First-principles data

## Au₃PtGa₄ intermetallic in P4/mmm
r2SCAN+SOC results
density of states within about 0.2 eV of the Fermi energy: 0.279 states/eV per atom

## Zr2IrNi3 in R-3m
LAK results
density of states within about 0.2 eV of the Fermi energy: 0.774 states/eV per atom

## Ti4RuPd in P4/mmm, -2% biaxial strain in the (001) plane
r2SCAN results
remark: doubtful: the average over energy may be far from the value at the Fermi level itself, and can even change the other way
density of states within about 0.2 eV of the Fermi energy: 0.692 states/eV per atom

## SnHgAsSb in I2₁2₁2₁, constrained to the CdSnAsSb lattice
r2SCAN results
density of states within about 0.2 eV of the Fermi energy: 0.049 states/eV per atom

## W₂PtAg intermetallic in Amm2
HSE06 results
density of states within about 0.2 eV of the Fermi energy: 0.658 states/eV per atom

## hafnium vanadium nitride (HfV₃N₄) in Pmm2
rSCAN results
density of states within about 0.2 eV of the Fermi energy: 0.515 states/eV per atom

## V₂NbMo intermetallic in P4/mmm, constrained to the V₂NbFe lattice
LDA results
density of states within about 0.2 eV of the Fermi energy: 1.214 states/eV per atom
average v_F: 4.285 10⁵ m/s

## hcp V
LDA results
density of states within about 0.2 eV of the Fermi energy: 1.607 states/eV per atom
average v_F: 3.564 10⁵ m/s
total energy with respect to the body-centered cubic phase: 275.4 meV per atom